HSE06+rVV10 on r2SCAN+rVV10 geometries gives one Zn atom on free-standing monolayer 1H-MoS2 with O in place of one S of the upper face (remark: not checked against measurements) a permeation barrier through the sheet from the upper side, relative to the adsorption site where the atom lands of 4.89 eV and a ΔE‡ for upward passage through the sheet, relative to the landing site on the lower face of 4.74 eV.
RPBE on rev-vdW-DF2 geometries predicts that Mn single atom on pristine 1H-phase NbS2 monolayer, free-standing (remark: not checked against measurements; assumes that the spin changes freely) has an out-of-plane migration barrier through the layer from the landing site of 3.25 eV.
r2SCAN+rVV10 predicts that one Pd atom adsorbed on 4% biaxially tensile-strained free-standing pristine monolayer h-BN (remark: not checked against measurements) has an out-of-plane migration barrier through the layer from the landing site of 5.90 eV.
HSE06+rVV10 on r2SCAN+rVV10 geometries gives Ni (single atom) / free-standing pristine 1L 1T-HfS2 (remark: not checked against measurements) an out-of-plane migration barrier through the layer from the landing site of 2.63 eV.
RPBE on r2SCAN+rVV10 geometries gives Rh single atom on defective free-standing 1H-WS2 monolayer with a four-atom vacancy (1 W + 3 neighbouring S) cut from the upper side (remark: not checked against measurements; leaving the opening costs more) a permeation barrier through the sheet from the upper side, relative to the adsorption site where the atom lands of 1.15 eV and a ΔE‡ for upward passage through the sheet, relative to the landing site on the lower face of 1.15 eV.
r2SCAN+rVV10 gives one Ti atom on suspended graphene with a C mono-vacancy under 6% tensile biaxial strain (remark: not checked against measurements; leaving the opening costs more) an out-of-plane migration barrier through the layer from the landing site of 1.87 eV.
HSE06+rVV10 on r2SCAN+rVV10 geometries predicts that one Na atom on free-standing monolayer 1H-MoS2 with one S vacancy in the top face, under 4% biaxial tensile strain (remark: not checked against measurements) has a permeation barrier through the sheet from the upper side, relative to the adsorption site where the atom lands of 4.17 eV and a ΔE‡ for upward passage through the sheet, relative to the landing site on the lower face of 4.15 eV.
RPBE on r2SCAN+rVV10 geometries predicts that Ni adatom on freestanding pristine 1H-MoS2 monolayer, biaxially stretched by 2% (remark: not checked against measurements) has an out-of-plane migration barrier through the layer from the landing site of 3.03 eV.
rev-vdW-DF2 on r2SCAN+rVV10 geometries gives Cd adatom on a free-standing 1H-WS2 monolayer containing a single top-layer S vacancy (remark: not checked against measurements; assumes that the spin changes freely) a permeation barrier through the sheet from the upper side, relative to the adsorption site where the atom lands of 6.71 eV and a ΔE‡ for upward passage through the sheet, relative to the landing site on the lower face of 7.06 eV.
RPBE on r2SCAN+rVV10 geometries gives Sb (single atom) / pristine free-standing graphene (remark: not checked against measurements; assumes that the spin changes freely) an out-of-plane migration barrier through the layer from the landing site of 11.28 eV.
rev-vdW-DF2 on r2SCAN+rVV10 geometries gives Pt (single atom) / free-standing pristine 1L 1T-PtS2 (remark: not checked against measurements) an out-of-plane migration barrier through the layer from the landing site of 3.00 eV.
RPBE on r2SCAN+rVV10 geometries gives Sn adatom on freestanding h-BN (monolayer) with a four-atom pore, made by removing one N and its three neighbours, with all 6 rim atoms replaced by O (remark: not checked against measurements; assumes that the spin changes freely) an out-of-plane migration barrier through the layer from the landing site of 1.61 eV.
RPBE on r2SCAN+rVV10 geometries predicts that single Sr atom on free-standing monolayer 1H-MoS2 with a V_MoS6 vacancy complex (one Mo and its six S neighbours missing) (remark: not checked against measurements; the empty opening is metastable; leaving the opening costs more) has an out-of-plane migration barrier through the layer from the landing site of 1.31 eV.
RPBE on r2SCAN+rVV10 geometries gives one V atom on free-standing monolayer 1H-MoS2 with two neighbouring S vacancies in the upper face (remark: not checked against measurements; from below, a trap on the path costs more to leave) a permeation barrier through the sheet from the upper side, relative to the adsorption site where the atom lands of 2.61 eV and a ΔE‡ for upward passage through the sheet, relative to the landing site on the lower face of 0.98 eV.
rev-vdW-DF2 on r2SCAN+rVV10 geometries gives single Al atom on freestanding 1T-TiS2 monolayer with two S vacancies at nearest sites on opposite faces (remark: not checked against measurements; the empty opening is metastable; assumes that the spin changes freely) an out-of-plane migration barrier through the layer from the landing site of 1.22 eV.
rev-vdW-DF2 on r2SCAN+rVV10 geometries gives one Cu atom on free-standing pristine monolayer h-BN, at 6% biaxial tension (remark: not checked against measurements) an out-of-plane migration barrier through the layer from the landing site of 4.11 eV.
rev-vdW-DF2 on r2SCAN+rVV10 geometries predicts that W single atom on pristine 1H-phase MoS2 monolayer, free-standing (remark: not checked against measurements; a trap on the path costs more to leave; assumes that the spin changes freely) has an out-of-plane migration barrier through the layer from the landing site of 1.14 eV.
r2SCAN+rVV10 gives Au adatom on freestanding pristine 1H-MoS2 monolayer, biaxially stretched by 2% (remark: not checked against measurements) an out-of-plane migration barrier through the layer from the landing site of 4.51 eV.
RPBE on r2SCAN+rVV10 geometries predicts that K adatom on free-standing graphene with a F-passivated six-atom pore (one ring missing), one F on each of the 6 rim atoms (remark: not checked against measurements) has an out-of-plane migration barrier through the layer from the landing site of 1.96 eV.
HSE06+rVV10 on r2SCAN+rVV10 geometries gives one Ca atom on free-standing pristine monolayer 1T-PtSe2 (remark: not checked against measurements; may not be converged) an out-of-plane migration barrier through the layer from the landing site of 2.81 eV.
RPBE on r2SCAN+rVV10 geometries predicts that one Cd atom on free-standing graphene with a divacancy (remark: not checked against measurements; a trap on the path costs more to leave) has an out-of-plane migration barrier through the layer from the landing site of 1.71 eV.
HSE06+rVV10 on r2SCAN+rVV10 geometries predicts that one Cu atom on free-standing monolayer 1H-WS2 with two S vacancies, one in each face and as close as they can be (remark: not checked against measurements) has an out-of-plane migration barrier through the layer from the landing site of 3.96 eV.
rev-vdW-DF2 on r2SCAN+rVV10 geometries gives one Zn adatom on Stone-Wales-defective free-standing graphene (remark: not checked against measurements) an out-of-plane migration barrier through the layer from the landing site of 5.96 eV.
RPBE on r2SCAN+rVV10 geometries gives isolated Na atom on substrate-free 1H-MoSe2 single layer with two side-by-side through-thickness Se divacancies (remark: not checked against measurements) an out-of-plane migration barrier through the layer from the landing site of 2.26 eV.